DFT (LDA) predicts that antipolar orthorhombic (Pbca) ZrO2 with Sc on 6.25% of the cation sites and compensating vacancies on 1.56% of the O sites (clamped to the polar phase's (001) plane at +2% biaxial strain, in its own lowest orientation, one quasi-random Zr30Sc2O63 cell) (remark: not checked against measurements) has a smallest of the three pseudocubic lattice parameters of 4.908 Å, an intermediate pseudo-cubic cell parameter of 5.115 Å and a maximum pseudocubic lattice parameter of 5.305 Å.

binary-encounter-Bethe (BEB) theory on Hartree-Fock orbitals with an ωB97M-V threshold gives gaseous Zr(NCO)4 (name: tetrakis(isocyanato)zirconium) (remark: not checked against measurements; Hartree-Fock's electronic state may differ from DFT's) an electron-impact total ionization cross section (TICS) at 12 eV of 0.188 Å², an electron-impact total ionization cross section (TICS) at 15 eV of 1.40 Å², an electron-impact total ionization cross section (TICS) at 20 eV of 4.13 Å², an electron-impact total ionization cross section (TICS) at 30 eV of 10.1 Å², an electron-impact total ionization cross section (TICS) at 50 eV of 16.0 Å² and an electron-impact total ionization cross section (TICS) at 70 eV of 18.2 Å².

PBE0-D3(BJ)/SMD//B3LYP-D4 gives F⁻ attack on a GeF3-SnH3 cluster representing GeSn with Ge–Sn bond rupture in aqueous medium (microsolvated by 3 extra waters, 1 mol/L etchant, associative route) (remark: this method missed its lab check) a Gibbs free energy of TS4 (Ge–O bond formation) relative to the separated reactants at 25 °C of 115.7 kJ mol⁻¹, a Gibbs energy of the fourth intermediate relative to the separated reactants (with the bond broken and a new group on the center, 25 °C) of 80.3 kJ/mol, a TS5 Gibbs energy minus the sum of the isolated reactant Gibbs energies (2 H transfers, T = 25 °C) of 102.0 kJ mol⁻¹ and a ΔG(separated reactants → product complex) at 25 °C of 16.0 kJ mol⁻¹.

r²SCAN+rVV10//rev-vdW-DF2 gives dissociation of adsorbed SiF2I2 into SiFI2* and F* on Si-terminated NbSi2(10-12) (remark: not checked against measurements) a reaction energy with each species adsorbed separately of -0.79 eV.

RPBE//rev-vdW-DF2 predicts that adsorbed NH3 on Mo(110) (cyclopentadienyl precoverage 1.7 nm⁻²) (1.75 nm² of surface per periodic cell) (remark: the same calculation in rev-vdW-DF2 missed its lab check on clean surfaces; the clean surface's cell may differ in width) has a change in adsorption energy relative to the clean surface (positive = weaker binding) of 0.30 eV.

r²SCAN+rVV10 gives the reaction O-H* + MoO2Br2 → O-MoOBr2(OH)* on a-Ta2O5 slab with 4.7 surface OH per nm² (cell footprint 1.27 nm²) (remark: one patch of a glass that a learned potential made; other bonds change too; the slab has a lower form) a Bader net atomic charge of the reacting H at the saddle point of 0.63 e and a Bader net atomic charge of the reacting Mo at the saddle point of 2.54 e.

r²SCAN with HSE06 band edges gives a Fe(Cu) center in cuprite Cu2O (remark: this method missed its lab check on levels) a ZPL position for hole capture by a center of charge 0 of 1.07 eV, a Franck-Condon shift dFC for capture of a hole by a center of charge 0 of 0.07 eV and an emission linewidth at 300 K for hole capture by the 0 charge state of 0.14 eV.

r²SCAN+rVV10 predicts that a free-standing (111) slab of polar orthorhombic (Pca21) HfO2 with 3 cation layers (P ∥ c, 4 H2O(ads) per face and 1 H⁺ transferred (+ face → − face) per 45 Å² cell) (remark: not checked against measurements) has a cation interlayer relaxation Δd_1,2 vs. bulk (counted from the P+ surface) of 0.1 % and a cation interlayer relaxation Δd_2,3 vs. bulk (counted from the P+ surface) of -0.3 %.

ωB97M-V with measured sublimation enthalpies and rev-vdW-DF2's formation energy of the solid predicts that the reaction 2/3 Ru3(CO)12(g) + 6 SiH2I2(g) → Ru2Si3(s) + 3 SiI4(g) + 8 CO(g) + 6 H2(g) (remark: this method missed its lab check) has a reaction enthalpy at 298 K of -0.51 eV.

r²SCAN+rVV10 predicts that polar Pca2₁ HfO2 containing Gd on 6.25% of cation sites together with compensating O-site vacancies on 1.56% of O sites (single-domain (111) epitaxial film at +3% in-plane biaxial strain, single Hf30Gd2O63 SQS, 1 ∥ long axis, 3 ∥ polarization defined relative to the fluorite phase) (remark: functionals disagree widely) has a frozen-ion piezoelectric constant e33 of 0.52 C/m² and an e33 (internal-strain contribution) of -2.71 C/m².

r²SCAN on HSE06 geometries predicts that a Sn(Si) center in sinoite (Si2N2O) (charge -1, spin 1/2, about C1 symmetry, nucleus: N with 2 Si at 1.68 to 1.69 Å and 1 Sn at 2.05 Å, 2.05 Å from the atom with the most spin) (remark: this charge is never the stable one; in a test radical the isotropic part was over 25% off the all-electron value) has an isotropic hyperfine parameter A_iso of ¹⁴N of 21.3 MHz and a dipolar hyperfine coupling T of ¹⁴N (A∥ = A_iso + 2T) of 2.45 MHz.

DFT-r2SCAN predicts that amorphous InGaZnO4 of low density (5.53 g/cm³) (remark: a learned potential made the glass) has a P(CN = 2) for O of 1 %, a P(CN = 3) for O of 56 %, a P(CN = 4) for O of 43 % and a P(CN = 5) for O of 0 %.